Simulation summary

compound  space group  case  method  remark  magnetic moment [μB per atom]
RbFeGaF6  P312  -  GGA-PBEsol  -  0.44
Y2Mo2O7  Fd-3m  P = 15 GPa  r²SCAN  -  0.36
cubic perovskite SrNiO3  -  -  r²SCAN  doubtful  0.27
Ba2FeCuO4  C2/m  P = 4.5 GPa  r²SCAN  -  0.00